First-principles data

monoclinic TaNi₃
functional: r2SCAN
cohesive energy (Ec): 5.79 eV atom⁻¹

Na2O (space group Fm-3m)
functional: r2SCAN
cohesive energy (Ec): 3.03 eV atom⁻¹
observed: cohesive energy 210 kcal/mol (298 K)

tetragonal RhGa₃ (space group P4₂/mnm), r²SCAN-relaxed geometry
functional: RPA
cohesive energy (Ec): 3.89 eV atom⁻¹

delta-TiH₂
functional: r2SCAN+rVV10
cohesive energy (Ec): 3.76 eV atom⁻¹
observed: TiH2 (phase not stated): cohesive energy 3.59 eV per atom

Ca3Fe2Si3O12 (space group Ia-3d)
functional: r2SCAN+rVV10
cohesive energy (Ec): 6.20 eV atom⁻¹

rock-salt PbSe, r2SCAN+rVV10 optimized structure
functional: AFQMC
cohesive energy (Ec): 3.56 eV atom⁻¹
observed: cohesive energy 523 kJ/mol (heats of formation)

1T-SnSe2 (space group P-3m1), on the r2SCAN+rVV10 structure
functional: RPA
cohesive energy (Ec): 3.12 eV atom⁻¹
observed: cohesive energy 3.03 eV per atom (heats of formation)

monoclinic Na₆Si₃OS₈ (space group P2₁/c)
functional: r2SCAN
cohesive energy (Ec): 3.98 eV atom⁻¹

bismite (Bi₂O₃)
functional: r2SCAN+rVV10
cohesive energy (Ec): 4.07 eV atom⁻¹
observed: cohesive energy 1735.6 kJ/mol, or 3.5977 eV per atom (298.15 K, enthalpy of atomisation at 298 K)

MnPd (space group Pm-3m), on the r2SCAN structure
functional: RPA
cohesive energy (Ec): 3.60 eV atom⁻¹

tetragonal UB₄ (space group P4/mbm)
functional: r2SCAN
cohesive energy (Ec): 6.61 eV atom⁻¹
observed: cohesive energy 6.36 eV per atom (tetragonal, atomization energy from thermochemical data at 298 K)

monoclinic FePS₃ (space group C2/m)
functional: r2SCAN+rVV10
cohesive energy (Ec): 3.96 eV atom⁻¹